Calculations on Li$_2$B$_4$O$_7$ (I4$_1$cd, tetragonal) with BLYP yield a theoretical band gap of 5.52 eV. In experiments on it, the optical gap is 7.3 eV (absorption edge).
Calculations on TiOBr (Pmmn, orthorhombic) (at the r2SCAN+U+rVV10 geometry) with G₀W₀@r2SCAN+U yield a theoretical band gap of 2.07 eV. As measured, it has a band gap of 1.65 eV.